Simulation summary

According to rev-vdW-DF2, a two-dimensional structure of AuGaBrI$_{3}$ (No. 1) (thickness of 2 layers) has a ⟨d$_{NN}$⟩ of 2.523 Å, a thickness d from the bottommost to the topmost atom of 9.307 Å and an average interlayer distance d of 5.416 Å.

According to r2SCAN meta-GGA, Pt$_{2}$Ni(1 0 0) surface (No. 139) (slab thickness = 5.4 Å) has a ⟨d$_{NN}$⟩ of 2.471 Å, a slab thickness between the outermost nuclei of 4.528 Å and a shortest nearest-neighbor distance of 2.292 Å.

According to r2SCAN meta-GGA, Hf$_{4}$ZrRh(1 1 0) surface (No. 123) (slab thickness = 9.1 Å) has a ⟨d$_{NN}$⟩ of 2.844 Å, a slab thickness between the outermost nuclei of 6.764 Å and a shortest nearest-neighbor distance of 2.690 Å.

At the HSE06 hybrid DFT level, KLi$_{2}$As(11-20) surface (No. 166) (slab thickness = 11.0 Å) shows a ⟨d$_{NN}$⟩ of 2.665 Å, a slab thickness between the outermost nuclei of 8.934 Å and a shortest nearest-neighbor distance of 2.362 Å.